Simulation summary

Y2Ir2In (space group #71) by PET-OMat-S (machine-learned potential) → average volume per atom 21.7 Å3/atom
Mg2STe (space group #160) by LDA → average volume per atom 26.7 Å3/atom